{"formula": "tungsten(VI) sulfide (WS3)", "sg": "P4/ncc, tetragonal", "xc": "HSE06+D3", "unit-cell parameter a [Å]": 5.748, "c-axis length [Å]": 11.73, "mass density [g cm⁻³]": 4.800, "average nearest-neighbor distance [Å]": 2.143, "average distance from W to its 5 nearest neighbors [Å]": 2.281}
{"formula": "orthorhombic mercury monoxide", "case": "(001)-plane biaxial strain: +2%, cell clamped out of plane", "xc": "PBEsol+D3(BJ)", "remark": "doubtful: it relaxed to a cell whose proportions differ from the given one's by over 8%", "computed Eg^dir [eV]": 0.707}
{"formula": "ScGaAl2N4", "sg": "P-42m, tetragonal", "case": "(001) biaxial strain, ε = +1.5%", "xc": "PET-MAD-S 1.6+D3(BJ) (machine-learned potential)", "cell volume per atom [Å^3/atom]": 11.7}
{"formula": "Ag2CdSiO4", "sg": "I-42m", "xc": "SevenNet-0 (machine-learned potential)", "bulk modulus B [GPa]": 94}
{"formula": "Pd4Ag", "sg": "R-3m, rhombohedral", "xc": "PBEsol", "lowest Γ-point phonon frequency excluding acoustic modes (imaginary reported as negative) [cm⁻¹]": 51.75}
{"formula": "LaIr3Cu2", "sg": "P6/mmm, hexagonal", "xc": "r²SCAN", "electronic DOS in a window of about ±0.2 eV centered on the Fermi energy [states/eV per atom]": 0.736, "unscreened plasma energy averaged over polarisation directions [eV]": 3.502, "ħω_p,ab [eV]": 3.485, "Drude ħω_p (c-axis component) [eV]": 3.538, "mean ρ0 × λ over crystal directions [10⁻¹⁶ Ω m²]": 15.15, "product of resistivity and electron mean free path in the ab plane [10⁻¹⁶ Ω m²]": 16.69}
{"formula": "ZrWSe2Te2", "sg": "P3m1, trigonal", "xc": "HSE06", "remark": "doubtful: it includes the strain energy of another functional's geometry", "formation energy [eV per atom]": -0.61}
{"formula": "ordered Mg0.5Cd0.5O", "sg": "R-3m, rhombohedral", "xc": "PBEsol on HSE06 bands with spin–orbit coupling", "300 K electron mobility averaged over x, y and z [cm²/(V s)]": 301.7, "basal-plane electron mobility at 300 K [cm²/(V s)]": 282.0, "c-axis component of the electron mobility tensor at 300 K [cm²/(V s)]": 340.9, "average in-plane electron mobility at 300 K (strain plane) [cm²/(V s)]": 282.0, "electron mobility perpendicular to the strained plane at 300 K [cm²/(V s)]": 340.9}
{"formula": "AgP2", "sg": "P21/c", "xc": "AM05", "computed Eg^dir [eV]": 0.653}
{"formula": "Mg3Cd3S4Te2", "sg": "P3m1, trigonal", "case": "using the Mg3Zn3S4Te2 cell parameters", "xc": "HISS", "computed Eg^dir [eV]": 1.782}
{"formula": "ordered Mg0.25Cd0.75O", "sg": "P-43m, cubic", "case": "+1.5% [110] uniaxial strain", "xc": "r²SCAN", "remark": "without LO-TO splitting", "ω_max(Γ) [cm⁻¹]": 503}
{"formula": "In5Ga2As7", "sg": "I-4m2, tetragonal", "xc": "PBEsol", "cell volume per atom [Å^3/atom]": 26.6}
{"formula": "Cs4BeSb2", "sg": "R-3m", "xc": "MACE-MPA-0 (machine-learned potential)", "remark": "without LO-TO splitting", "ω_max(Γ) [cm⁻¹]": 754}
{"formula": "Hf3TaC2N2", "sg": "Cmmm, orthorhombic", "xc": "mBEEF", "remark": "doubtful: it includes the strain energy of another functional's geometry", "formation energy [eV per atom]": -1.29}
{"formula": "HfSn2Se6", "sg": "R-3, rhombohedral", "case": "+2.4% [11-20] uniaxial strain", "xc": "r2SCAN+D3(BJ)", "total energy per atom referenced to zero strain [meV atom⁻¹]": 4.140, "σ (uniaxial, tension positive) [GPa]": 2.083}
{"formula": "Sc2Pd3Pt", "sg": "R-3m, rhombohedral", "xc": "LDA", "remark": "doubtful: it includes the strain energy of another functional's geometry", "formation energy [eV per atom]": -0.76}